Calculated properties

Calculations on a Ta-for-vanadium substitution in mcbirneyite (Cu3V2O8) (on 1 of 4 sublattice sites) with DFT-PBEsol (remark: doubtful) yield a substitution energy of -0.82 eV.